DFT results

compound; system; functional; remark; result
fluorine-terminated m-HfO2(001) with a bridging F density of 7.6 nm⁻²; "C atom (bonded to 3 H and C; one of 2 alike) of intact adsorbed acetylacetone (enol), θ = 0.95 nm⁻²"; r²SCAN on r²SCAN+rVV10 geometries; "one of several forms of this termination; the surface is metastable, as it has a lower form"; "Bader charge of C (ground state) -0.01 e; Bader charge of C (with the core hole, counting its charge) -1.12 e; adsorbate's gain of Bader electrons with the core hole (which overstates the charge transfer) 0.08; range of the initial-state C 1s shifts over the like atoms (highest less lowest) 0.20 eV"
additional C atom in a-TaC; in one cell, at the highest saddle of the easiest endless path, with nearby atoms C 1.39, Ta 2.02, Ta 2.05, Ta 2.31 Å away; r²SCAN; a learned potential made the glass; "Bader charge of C -0.97 e; rough partial volume of C 6.4 Å³; largest displacement of a host atom (one of Ta) 0.50 Å"
pristine GaN(10-10); "C atom (bonded to H, 2 C and Co; one of 5 alike) of intact adsorbed CoCp(CO)2, θ = 1.01 nm⁻²"; r²SCAN on r²SCAN+rVV10 geometries; -; "Bader charge of C (ground state) -0.11 e; Bader charge of C (with the core hole, counting its charge) -1.24 e; adsorbate's gain of Bader electrons with the core hole (which overstates the charge transfer) 0.31; range of the initial-state C 1s shifts over the like atoms (highest less lowest) 0.22 eV"
clean (-111) face of ZrO2 in the monoclinic phase; C atom (bonded to 3 H and In, and to Zr of the surface) of intact adsorbed InMe3, θ = 0.75 nm⁻²; r²SCAN on r²SCAN+rVV10 geometries; -; "Bader charge of C (ground state) -0.46 e; Bader charge of C (with the core hole, counting its charge) -1.23 e; adsorbate's gain of Bader electrons with the core hole (which overstates the charge transfer) 0.16"
p(2×1)-O/Mo(110) (0.5 ML, threefold hollow); "C atom (in C3H8N; bonded to 2 H, N and C) of reacted Hf(NEtMe)4 (split into C9H24HfN3 (on Mo and O) and C3H8N (on Mo)), θ = 0.55 nm⁻²"; r²SCAN on r²SCAN+rVV10 geometries; other products may be lower; "Bader charge of C (ground state) 0.30 e; Bader charge of C (with the core hole, counting its charge) -0.77 e; adsorbate's gain of Bader electrons with the core hole (which overstates the charge transfer) 0.49"
amorphous SiO2 bearing 2.1 trimethylsiloxy (OSiMe3) groups and 2.1 OH per nm²; "surface C atom (bonded to 3 H, and to C of the adsorbate; 0.1 Å below the adsorbate-free surface's top heavy atom) beside reacted acetylacetone (enol) (turned into C6H11O2 (with CH3 from the slab, on Si)), θ = 0.69 nm⁻²"; r²SCAN on r²SCAN+rVV10 geometries; "one small patch, and a learned potential made the glass; the surface is metastable, as it has a lower form; other products may be lower"; "Bader charge of C (ground state) 0.01 e; Bader charge of C (with the core hole, counting its charge) -1.08 e"
bare (010) surface of NiSi (space group Pnma, b < a and b < c); "C atom (bonded to O and Cr; one of 5 alike) of intact adsorbed Cr(CO)6, θ = 0.89 nm⁻²"; r²SCAN on r²SCAN+rVV10 geometries; "the thin slab distorts; the surface is metastable, as it has a lower form; at best metastable, as a reacted form is lower; a charge-transfer final state, so the main line may lie higher"; "Bader charge of C (with the core hole, counting its charge) 0.28 e; adsorbate's gain of Bader electrons with the core hole (which overstates the charge transfer) 0.81"
pristine (0001) facet of β-phase Si3N4; "C atom (bonded to O and 2 C, and to N of the surface; one of 2 alike) of intact adsorbed hexafluoroacetylacetone (enol), θ = 0.67 nm⁻²"; r²SCAN on r²SCAN+rVV10 geometries; "the surface is metastable, as it has a lower form; at best metastable, as a reacted form is lower"; "Bader charge of C (ground state) 0.89 e; Bader charge of C (with the core hole, counting its charge) -0.16 e; adsorbate's gain of Bader electrons with the core hole (which overstates the charge transfer) 0.76; range of the initial-state C 1s shifts over the like atoms (highest less lowest) 0.34 eV"